Calculations on hafnium indium carbide MAX phase with DFT-LDA yield a density of states within about 0.2 eV of the Fermi level of 0.245 states/eV per atom.
With r²SCAN, we obtain for cubic Ni2AuSi (Fm-3m) a density of states within about 0.2 eV of the Fermi level of 0.481 states/eV per atom and a mean Fermi velocity of 6.989 10⁵ m/s.
With GGA-PBE, we obtain for TiTaGe2 (P4mm) (on the lattice of TiMoGe2) a density of states within about 0.2 eV of the Fermi level of 0.553 states/eV per atom and a mean Fermi velocity of 5.483 10⁵ m/s.
Calculations on α-Ta2C (P-3m1) with WC yield a density of states within about 0.2 eV of the Fermi level of 0.237 states/eV per atom and a mean Fermi velocity of 4.192 10⁵ m/s.
With r²SCAN, we obtain for δ-SnAu a density of states within about 0.2 eV of the Fermi level of 0.314 states/eV per atom and a mean Fermi velocity of 12.02 10⁵ m/s.
With GGA-PBEsol, we obtain for D019 Ti3Sn (P63/mmc) a density of states within about 0.2 eV of the Fermi level of 1.028 states/eV per atom.
With DFT-LDA, we obtain for RhCuAl2 (P4/mmm) a density of states within about 0.2 eV of the Fermi level of 0.278 states/eV per atom and a mean Fermi velocity of 7.643 10⁵ m/s.
In the lab, unstrained Sn (I41/amd) shows a Young's modulus of 45 GPa (293 K) and a Poisson's ratio of 0.33 (293 K, annealed). In the lab, unstrained Sn (tetragonal, I41/amd) shows a shear modulus of 18.4 GPa. With GGA-PBEsol, we obtain for alpha-Sn (Fd-3m) (+2.25% biaxial strain in the (110) plane) a density of states within about 0.2 eV of the Fermi level of 0.091 states/eV per atom, a shear modulus (Hill average) of 20.71 GPa, a Young's modulus (Hill average) of 52.17 GPa, an energy relative to the unstrained cell of 7.781 meV/atom, a mean in-plane stress, positive in tension of 1.708 GPa and a Poisson's ratio (Hill average) of 0.260.
With revPBE, we obtain for hcp Re (P63/mmc) (-1.2% biaxial strain in the (0001) plane) a density of states within about 0.2 eV of the Fermi level of 0.741 states/eV per atom.
Calculations on Ti (P6/mmm) (-1% biaxial strain in the (0001) plane) with GGA-PBE yield a density of states within about 0.2 eV of the Fermi level of 0.958 states/eV per atom and a mean Fermi velocity of 2.482 10⁵ m/s.
With GGA-PBEsol, we obtain for trigonal Cu2CaSb2 (P-3m1) a density of states within about 0.2 eV of the Fermi level of 0.357 states/eV per atom, a Drude plasma energy (mean over directions) of 4.243 eV, a Drude plasma energy (in the basal plane) of 4.205 eV, a Drude plasma energy (along c) of 4.318 eV, a resistivity times mean free path, ρλ (mean over directions) of 18.54 10⁻¹⁶ Ω m² and a resistivity times mean free path, ρλ (in the basal plane) of 18.18 10⁻¹⁶ Ω m².
With vdW-DF-cx, we obtain for hexagonal magnesium diboride (+1.6% uniaxial strain parallel to [0001]) a density of states within about 0.2 eV of the Fermi level of 0.239 states/eV per atom, a mean Fermi velocity of 8.228 10⁵ m/s, an energy relative to the unstrained cell of 2.326 meV/atom and a uniaxial stress, positive in tension of 4.257 GPa.
Calculations on rock-salt lanthanum monosulfide ((001)-plane biaxial strain: -0.8%) with GGA-PBE yield a density of states within about 0.2 eV of the Fermi level of 0.577 states/eV per atom, a mean Fermi velocity of 6.866 10⁵ m/s, a Drude plasma energy (mean over directions) of 5.731 eV, a Drude plasma energy (in the basal plane) of 5.762 eV, a Drude plasma energy (along c) of 5.667 eV and a resistivity times mean free path, ρλ (mean over directions) of 11.14 10⁻¹⁶ Ω m².
With PBE+D3(BJ), we obtain for cubic LiLu (Pm-3m) (in the LuAu lattice) a density of states within about 0.2 eV of the Fermi level of 0.995 states/eV per atom, a mean Fermi velocity of 3.247 10⁵ m/s, a Drude plasma energy (mean over directions) of 3.980 eV and a resistivity times mean free path, ρλ (mean over directions) of 11.91 10⁻¹⁶ Ω m².
With WC, we obtain for hexagonal rhenium diboride (P63/mmc) (+1% uniaxial strain parallel to [0001]) a density of states within about 0.2 eV of the Fermi level of 0.219 states/eV per atom.
With GGA-PBEsol, we obtain for niccolite (nickel arsenide) a density of states within about 0.2 eV of the Fermi level of 0.562 states/eV per atom, a shear modulus (Hill average) of 52.67 GPa, a Young's modulus (Hill average) of 141.8 GPa, an elastic constant C11 of 213.2 GPa, an elastic constant C12 of 134.2 GPa and an elastic constant C13 of 112.2 GPa.
Calculations on rhombohedral diyttrium carbide (Y2C) (R-3m) (+3% strain along [0001], no Poisson relaxation) with DFT-LDA yield a density of states within about 0.2 eV of the Fermi level of 0.928 states/eV per atom and a mean Fermi velocity of 2.423 10⁵ m/s.
Calculations on rhombohedral MoSiC2 (R3m) with GGA-PBEsol yield a density of states within about 0.2 eV of the Fermi level of 0.389 states/eV per atom, a mean Fermi velocity of 3.107 10⁵ m/s, a shear modulus (Hill average) of 98.39 GPa, a Young's modulus (Hill average) of 257.4 GPa, an elastic constant C11 of 389.9 GPa and an elastic constant C12 of 156.9 GPa.
With SCAN, we obtain for AuTa (P4/mmm) (on the lattice of AuCu) a density of states within about 0.2 eV of the Fermi level of 0.533 states/eV per atom and a mean Fermi velocity of 7.336 10⁵ m/s.
With GGA-PBE, we obtain for rhombohedral TiHfSi (R3m) a density of states within about 0.2 eV of the Fermi level of 0.433 states/eV per atom and a mean Fermi velocity of 2.485 10⁵ m/s.
With GGA-PBE, we obtain for NbWMo2 (Fm-3m) a density of states within about 0.2 eV of the Fermi level of 0.489 states/eV per atom and a mean Fermi velocity of 7.141 10⁵ m/s.
With GGA-PBEsol, we obtain for tetragonal ZrHfGeSi (P4/mmm) a density of states within about 0.2 eV of the Fermi level of 0.244 states/eV per atom, a mean Fermi velocity of 4.070 10⁵ m/s, a shear modulus (Hill average) of 48.92 GPa, a Young's modulus (Hill average) of 129.6 GPa, an elastic constant C11 of 188.0 GPa and an elastic constant C12 of 144.3 GPa.
With rev-vdW-DF2, we obtain for TaW2 (Fmmm) a density of states within about 0.2 eV of the Fermi level of 0.454 states/eV per atom and a mean Fermi velocity of 7.647 10⁵ m/s.
Calculations on TiMoN (I41md) with GGA-PBE yield a density of states within about 0.2 eV of the Fermi level of 0.831 states/eV per atom.